DFT results

H/Si(111) (1 ML, one H on each top Si), S atom (in ClOS; bonded to O and Cl) of reacted SOCl2 (split into ClOS (on Si) and Cl (on Si)), adsorbate coverage of 0.87 per nm² by HSE06 ΔSCF on r2SCAN+rVV10 geometries (remark: its lab check passed, but had no case like this; other products may be lower; less sure, as electrons probably drifted into a level that the hole pulls down) → binding energy Eb of the sulfur 2p3/2 level with respect to the vacuum level of the surface without adsorbates (calibrated to one measured line) 169.56 eV
clean (-111)-oriented monoclinic HfO₂ surface, S atom (in ClOS; bonded to O and Cl, and to O of the surface) of reacted SOCl2 (split into ClOS (on Hf and O) and Cl (on Hf)), adsorbate coverage of 0.76 per nm² by HSE06 ΔSCF on r2SCAN+rVV10 geometries (remark: its lab check passed, but had no case like this; other products may be lower; less sure, as electrons probably drifted into a level that the hole pulls down) → binding energy Eb of the sulfur 2p3/2 level with respect to the vacuum level of the surface without adsorbates (calibrated to one measured line) 173.11 eV
bare TiO₂ anatase (101) surface, S atom (bonded to 2 H, and to Ti of the surface; donating 2 H bonds to O) of intact adsorbed H2S, adsorbate coverage of 0.86 per nm² by HSE06 ΔSCF on r2SCAN+rVV10 geometries (remark: its lab check passed, but had no case like this) → binding energy Eb of the sulfur 2p3/2 level with respect to the vacuum level of the surface without adsorbates (calibrated to one measured line) 169.37 eV
clean (-111)-oriented monoclinic ZrO₂ surface, S atom (in CH3S; bonded to C, and to 2 Zr of the surface; accepting an H bond from O) of reacted MeSH (split into CH3S (on Zr) and H (on O)), adsorbate coverage of 0.75 per nm² by HSE06 ΔSCF on r2SCAN+rVV10 geometries (remark: its lab check passed, but had no case like this; other products may be lower) → binding energy Eb of the sulfur 2p3/2 level with respect to the vacuum level of the surface without adsorbates (calibrated to one measured line) 166.69 eV
bare Mo(110), S atom (bonded to 2 O, and to Mo of the surface) of intact adsorbed SO2, coverage 0.89 per nm² by PBEsol ΔSCF on r2SCAN+rVV10 geometries (remark: at best metastable, as a reacted form is lower) → BE(S 2p3/2) relative to the Fermi edge with single-line experimental calibration 164.21 eV
bare NiSi (010) substrate (Pnma axes, b < a, c), S atom (in F2S; bonded to 2 F, and to Ni of the surface) of reacted SF4 (split into F2S (on Ni) and 2 × F (on Si)), adsorbate coverage of 0.89 per nm² by r2SCAN ΔSCF on r2SCAN+rVV10 geometries (remark: its lab check passed, but had no case like this; the thin slab distorts; the surface is metastable, as it has a lower form; other products may be lower) → BE(S 2p3/2) relative to the Fermi edge with single-line experimental calibration 164.86 eV